Calculated properties

At the rev-vdW-DF2 level, 5-atom Pt nanocluster on adsorbate-free beta-Si₃N₄(0001) (most stable structure located, not reacted with the substrate) (remark: the same calculation in r2SCAN+rVV10 missed its lab check; the program warned about an electronic state; the surface is metastable, as it has a lower form) shows an Eb/n relative to isolated gas-phase atoms (positive = bound) of 5.53 eV.
At the r2SCAN+rVV10 level, Co_2 on Si(111) terminated with 1 ML CH₃, counted as one CH₃ per top Si atom (most stable structure located, not reacted with the substrate) (remark: this method missed its lab check; may include a change of the surface itself; an atom lies within the surface; a much lower form may have been missed; the flat form isn't level) shows an Eb/n relative to isolated gas-phase atoms (positive = bound) of 3.45 eV.
According to RPBE, an adsorbed palladium cluster of 4 atoms on the clean Ti-terminated TiN(111) surface (most stable structure located, not reacted with the substrate) (remark: the same calculation in r2SCAN+rVV10 missed its lab check; a larger cell may hold a lower, longer shape; the slab's magnetism may be an artefact) has an Eb/n relative to isolated gas-phase atoms (positive = bound) of 4.09 eV and a fragmentation energy into adsorbed clusters of 2 and 2 atoms of 0.22 eV.
At the r2SCAN+rVV10 level, a 3-atom Co cluster on Si0.5Ge0.5(100)-(2×1), with one H on each dimer atom (lowest form found, including any reaction with the surface) (remark: this method missed its lab check; an atom lies within the surface; it reacts with the surface, and a lower structure may well be missing; its magnetic state differs between methods) shows an Eb/n relative to isolated gas-phase atoms (positive = bound) of 3.58 eV.
At the HSE06+D3(BJ)//r2SCAN+rVV10 level, Au4/MoS₂ monolayer, freestanding, with 1 in 16 top S atoms vacant (most stable structure located, not reacted with the substrate) (remark: the same calculation in r2SCAN+rVV10 missed its lab check) shows an Eb/n relative to isolated gas-phase atoms (positive = bound) of 2.58 eV.
According to HSE06+D3(BJ)//r2SCAN+rVV10, a supported Ir cluster of 4 atoms on α-SiO₂(101) (cristobalite) with 4.9 single SiOH/nm² (most stable structure located, not reacted with the substrate) (remark: the same calculation in r2SCAN+rVV10 missed its lab check; rests on an intact structure that is metastable against reacting with the surface) has an Eb/n relative to isolated gas-phase atoms (positive = bound) of 3.40 eV and a fragmentation energy into adsorbed clusters of 2 and 2 atoms of 3.53 eV.
At the rev-vdW-DF2 level, Pt_2/ZnO(101̄0) (wurtzite, bare surface) (most stable structure located, not reacted with the substrate) (remark: the same calculation in r2SCAN+rVV10 missed its lab check; the program warned about an electronic state) shows an Eb/n relative to isolated gas-phase atoms (positive = bound) of 3.54 eV.
According to DFT-PBEsol, a 2-atom Sn cluster on graphene (lowest form found, unreacted with the surface) (remark: the same calculation in r2SCAN+rVV10 missed its lab check; the program warned about an electronic state) has an Eb/n relative to isolated gas-phase atoms (positive = bound) of 1.49 eV.
At the HSE06+D3(BJ)//r2SCAN+rVV10 level, a 4-atom Au cluster on monolayer 1T-HfS2 (lowest form found, unreacted with the surface) (remark: the same calculation in r2SCAN+rVV10 missed its lab check) shows an Eb/n relative to isolated gas-phase atoms (positive = bound) of 2.13 eV and a fragmentation energy into adsorbed clusters of 2 and 2 atoms of 1.21 eV.
According to HSE06+D3(BJ)//r2SCAN+rVV10, a 6-atom Ta cluster on monolayer WSe2 (lowest form found, unreacted with the surface) (remark: the same calculation in r2SCAN+rVV10 missed its lab check) has an Eb/n relative to isolated gas-phase atoms (positive = bound) of 5.31 eV.
At the rev-vdW-DF2 level, Sn_4 cluster on the clean AlN(101̄0) surface (most stable structure located, not reacted with the substrate) (remark: the same calculation in r2SCAN+rVV10 missed its lab check; the program warned about an electronic state) shows an Eb/n relative to isolated gas-phase atoms (positive = bound) of 3.40 eV.
At the DFT-PBEsol level, a 6-atom Pt cluster on bare monoclinic HfO2(-111) (lowest form found, unreacted with the surface) (remark: the same calculation in r2SCAN+rVV10 missed its lab check; rests on an intact structure that is metastable against reacting with the surface; the program warned about an electronic state) shows an Eb/n relative to isolated gas-phase atoms (positive = bound) of 4.75 eV.
According to DFT-PBEsol, Sn6 cluster on W(110) (most stable structure located, not reacted with the substrate) (remark: the same calculation in r2SCAN+rVV10 missed its lab check; a larger cell may hold a lower, longer shape; the program warned about an electronic state) has an Eb/n relative to isolated gas-phase atoms (positive = bound) of 4.87 eV.
According to DFT-PBEsol, a 5-atom Pt cluster on bare α-Al2O3(0001) (lowest form found, unreacted with the surface) (remark: the same calculation in r2SCAN+rVV10 missed its lab check; the program warned about an electronic state) has an Eb/n relative to isolated gas-phase atoms (positive = bound) of 4.43 eV.